Computed values

The (P_Si–P_Si) defect complex in tetragonal HfSiO4 (hafnium silicate) (space group I4_1/amd) (charge +1, spin 1/2, about C1 symmetry, nucleus: P with 4 O at 1.60 to 1.68 Å, part of the defect and with the most spin) was studied in DD-PBE0 on HSE06 geometries (remark: this charge is never the stable one), where its net spin on the atom (in its Voronoi cell) equals 0.481 electrons.